We ran rev-vdW-DF2 on CaGeN2 (I-42d) and found that its enthalpy of formation is -0.8 eV atom⁻¹.

When NaAlTe2 (I4/mcm) is calculated with r2SCAN+rVV10, the crystallographic density Dx is 4.42 g/cm³, the formation energy ΔEcp relative to the most competing phases is -5 meV/atom and the atomization energy per atom is 3.28 eV atom⁻¹.

When Cu₂MgS₂Se₂Si (C2, monoclinic) is calculated with strained cells' levels (r2SCAN, without spin-orbit coupling), the CBM deformation potential E_def is 6.0 eV.

We ran r2SCAN+D4 on the (010) surface of LaTe5 (Cmcm) and found that its E_surf is 0.1 J/m².